Calculations on Li2TaNbO6 [Amm2] (external pressure of 5 GPa) with SevenNet-0 (machine-learned potential) yield a volume of 13.6 Å³/atom.
With DFT-r2SCAN, we obtain for β-K2CO3 [C2/c] (uniaxially strained by +0.5% along [010]) a theoretical smallest direct gap of 4.643 eV.
Calculations on SrCaMoWO8 [I-4] (under biaxial strain of +1% in the (001) plane) with HSE06@PBE yield a theoretical band gap of 5.52 eV.
With DFT-r2SCAN, we obtain for Sr2RuNbO6 [P4/mmm] a density of states within about 0.2 eV of the Fermi level of 0.189 states/eV per atom, a spin polarisation near the Fermi level of -78.41 % and a largest spin moment on one atom of 0.925 μB.
Calculations on RhCo2 [P-6m2] with DFT (LDA) yield a magnetic moment of 1.34 μB/atom.
Calculations on LaTaO4 [P-4m2] with RPBE yield a theoretical band gap of 2.10 eV.
Calculations on a 2D sheet of WMoS2Se2 with DFT-PBE yield a hole mass (harmonic mean over directions) of 0.505 m_e.
Calculations on PbGeSi6 [P3m1] with DFT-PBE yield a volume of 22.9 Å³/atom.
With DFT-PBE, we obtain for Co4GeSi3 [R3] (at 1.5 GPa) a change in volume of -0.726 %.
Calculations on Na3LiZn2S4 [Imm2] (+2.4% uniaxial strain along [100], other dimensions held) with DFT-PBEsol yield an electron effective mass of 0.22 m_e.
With DFT-r2SCAN, we obtain for SmMn2Si2 [I4/mmm] (under biaxial strain of -2% in the (001) plane) a magnetic moment of 1.98 μB/atom.
With LAK, we obtain for TiSiO4 [Cmmm] a theoretical band gap of 1.61 eV.